Compound & Symmetry & Functional & Result \\
\hline
C6H9N2O5P & Cc & r2SCAN+rVV10 & electron effective mass m_e* along the a direction 5.5 m₀; effective electron mass along c* 12 m₀ \\
C10H7N3 & P-1 & r2SCAN+rVV10 & electron mass 13° off the ab-plane normal 3.3 m₀; effective electron mass at 4° to the b* axis 12 m₀; electron effective mass at 5° from the a axis 47 m₀ \\
Rb3HoY2Se6 & C2/m & r2SCAN+rVV10 & electron effective mass m_e* along the a direction 0.47 m₀; electron effective mass along [010] 0.47 m₀; effective electron mass along c* 0.69 m₀ \\
RbSc2InS4 & P-6m2 & r2SCAN & in-plane electron effective mass m*_ab 0.71 m₀; electron effective mass along [001] 4.3 m₀ \\